reaction 4 RuCp2(g) + 26 Al(CH3)2Cl(g) → Ru4Al13(s) + 13 Al(CH3)Cl2(g) + 20 C2H2(g) + 39 CH3(g) by optB88-vdW//rev-vdW-DF2 (remark: this method missed its lab check, putting depositions too far uphill) -> electronic reaction energy 104.41 eV, reaction free energy with each gas at 1 bar (200 °C) 70.43 eV, reaction free energy with each gas at 1 bar (300 °C) 64.40 eV, reaction free energy with each gas at 1 bar (400 °C) 58.38 eV